Calculations on the neutral Ge_i defect in Ge2SSe (Cm, no. 8) (36-atom supercell) with PBEsol yield a maximum atomic displacement in the host lattice of 0.952 Å.

Calculations on a (110)-oriented chalcopyrite cadmium germanium diarsenide surface (8.6 Å thick layer) with PBE yield a surface energy per unit area of 0.46 J m⁻².

With r²SCAN, we obtain for the neutral Si_i defect in Co3V2Si4 (P-3m1, no. 164) (vs. pure elements, 36 atoms/cell) (remark: doubtful: it includes the strain energy of another functional's geometry) a formation energy E_f of -1.70 eV.

With PBE+D3(BJ), we obtain for a sheet of CdSnS3 (R3m) (3 layers) an average DOS within approximately ±0.2 eV of the Fermi level of 0.255 states/eV per atom.

With LDA, we obtain for a (010)-oriented B4N3P surface (Cm, no. 8) (6.8 Å thick layer) a theoretical bandgap of 2.06 eV.

With PBEsol, we obtain for the In_Sn defect in a sheet of HfSnMoS6 (substituted fraction x = 1/4) a work function Φ of 5.82 eV.

Calculations on a (11-20)-oriented Pb2SeTe surface (R-3m, no. 166) (4.5 Å thick layer) with PBE yield an E_vac − E_CBM of 3.49 eV.

Calculations on the P_Te defect in NbReS3Te (P3m1, no. 156) (substituted fraction x = 1/4) with PBE+D3(BJ) (remark: doubtful: the average over energy may be far from the value at the Fermi level itself, and can even change the other way) yield an average DOS within approximately ±0.4 eV of the Fermi level of 0.537 states/eV per atom.

With PBEsol, we obtain for a (110)-oriented rock-salt lead monoselenide surface (11.0 Å thick layer) a work function Φ of 4.49 eV.

Calculations on PdAu2Cu3Sn6 (R3, no. 146) with LDA yield a theoretical bandgap of 0.00 eV.

Calculations on GaI3O9 (P63) with PBEsol (remark: doubtful) yield a hole effective mass (harmonic mean over directions) of 4.864 m0.

Calculations on Al4As3P (P-43m) with PBEsol yield a formation energy per atom of -0.46 eV atom⁻¹.

With LDA, we obtain for a (11-20)-oriented Ir2Pd2GeSi surface (P3m1, no. 156) (4.1 Å thick layer) a work function Φ of 5.09 eV.

With r²SCAN, we obtain for a (11-20)-oriented PbGe3 surface (P3m1, no. 156) (10.5 Å thick layer) (remark: doubtful: it includes the strain energy of another functional's geometry) a surface energy per unit area of 0.68 J m⁻².

With PBEsol, we obtain for a neutral In-on-As antisite in zinc-blende InAs (F-43m) (32-atom cell) (remark: doubtful: the moment doesn't fit the electron count, so bands are partly filled on this k-mesh) a net spin magnetisation per cell of 0.963 μ_B and a largest on-site spin moment of 0.083 μ_B.

Calculations on the neutral Gd_Sc defect in GdScFe4 (F-43m, no. 216) (vs. pure elements, 24 atoms/cell) with SevenNet-l3i5 (machine-learned potential) (remark: not the ground state) yield a formation energy E_f of 0.85 eV.

Calculations on the Fe_Ni defect in CoNi2Si6 (P-3m1, no. 164) (25% Fe doping) with PBEsol yield a unit-cell parameter a of 3.768 Å, a c of 9.291 Å, a ⟨d⟩ from the doped site to its 8 NNs of 2.300 Å and a ΔV_atom/V_atom of -0.272 %.

With PBE, we obtain for the As_Si defect in Ta4C3Si (P6_3/mmc, no. 194) (16.7% As doping) an average DOS within approximately ±0.4 eV of the Fermi level of 0.348 states/eV per atom.

With PBE, we obtain for the P_Si defect (site 4 of 6) in SiGe (P3m1, no. 156) (substituted fraction x = 1/18) a theoretical electronic gap between occupied and empty levels of 0.000 eV.

With LDA (VWN), we obtain for a sheet of VTeSe an average DOS within approximately ±0.4 eV of the Fermi level of 0.765 states/eV per atom, a DOS spin polarization near E_F of -6.66 % and a largest on-site spin moment of 0.469 μ_B.

With r²SCAN, we obtain for the neutral Si_Fe defect (next to 6 Fe, 1 Ge and 6 Si) in Fe4Si3Ge (R3, no. 146) (32-atom supercell) (remark: doubtful: the moment doesn't fit the electron count, so bands are partly filled on this k-mesh) a theoretical electronic gap between occupied and empty levels of 0.000 eV.

Calculations on a neutral Al vacancy (site 1 of 3) in GaAlAs2 (Cm) (36-atom cell) with PBEsol (remark: doubtful) yield a net spin magnetisation per cell of 0.156 μ_B and a largest on-site spin moment of 0.020 μ_B.

With PBE, we obtain for LaScBiAlO6 (R3, no. 146) a unit-cell parameter a of 5.773 Å and a c of 13.92 Å.

Calculations on the As_Sn defect (3-fold site) in Ge2Si3C3Sn2 (R3m, no. 160) (substituted fraction x = 1/8) with PBE yield a unit-cell parameter a of 3.612 Å, a c of 45.24 Å, a ⟨d⟩ from the doped site to its 3 NNs of 2.117 Å and a ΔV_atom/V_atom of -0.757 %.

With PW91, we obtain for MnBi2Se2Te2 (R-3m) a hole effective mass (harmonic mean over directions) of 0.283 m0 and a largest on-site spin moment of 4.459 μ_B.

With LDA, we obtain for rock-salt ZrN (Fm-3m) an average DOS within approximately ±0.4 eV of the Fermi level of 0.314 states/eV per atom.

With MACE-MPA-0 (machine-learned potential), we obtain for Pd4Ni2Si3 (Amm2, no. 38) a lowest ω_opt(Γ) (< 0 if imaginary) of 75.80 cm⁻¹.

With PBEsol, we obtain for a (001)-oriented MoAlB MAB phase surface (4.6 Å thick layer) a surface energy per unit area of 3.01 J m⁻².

With WC, we obtain for lanthanum copper oxide (La2CuO4) (Fmmm, no. 69) an average DOS within approximately ±0.4 eV of the Fermi level of 0.180 states/eV per atom.

With PBE, we obtain for a neutral O vacancy (next to 3 Ru) in HfRu2IrO8 (Pmmm) (24-atom cell) an average DOS within approximately ±0.4 eV of the Fermi level of 0.572 states/eV per atom.

Calculations on a (10-10)-oriented AuCuSn2 surface (P-3m1, no. 164) (3.7 Å thick layer) with RPBE yield a surface energy per unit area of 0.52 J m⁻².

With PET-OMAD-S (machine-learned potential), we obtain for the neutral Nb_Pd defect (site 2 of 2) in D022 NbPd3 (Nb-rich limit, 36-atom supercell) a formation energy E_f of 0.61 eV.